Simulation summary

r2SCAN+rVV10 run on monolayer of NbOBr₂ isostructural with NbOI₂, at +4% strain along the metal-oxygen chain axis with the other axis held, relaxed from a polar start (remark: not checked against measurements) finished: lattice constant along the metal-oxygen chain axis = 4.024 Å, lattice constant along the halogen-bridged axis = 6.999 Å, geometric thickness (between the outermost planes of atomic centers) = 4.18 Å, metal dimerization (long minus short metal-metal distance across the halogen bridges) = 0.990 Å, in-plane dipole moment per unit area (2D polarization) = 226 pC/m, metal-ion effective charge averaged over its polar off-centering = 8.4 e
r2SCAN meta-GGA run on monolayer of NbOCl₂ isostructural with NbOI₂, at -4% biaxial strain, relaxed from a polar start (remark: not checked against measurements; it has no polar well) finished: lattice constant along the metal-oxygen chain axis = 3.726 Å, lattice constant along the halogen-bridged axis = 6.444 Å, geometric thickness (between the outermost planes of atomic centers) = 3.95 Å, metal dimerization (long minus short metal-metal distance across the halogen bridges) = 0.715 Å, 2D stress along the metal-oxygen chain axis (positive if tensile) = -6.78 N/m, 2D stress along the halogen-bridged axis (positive if tensile) = -3.29 N/m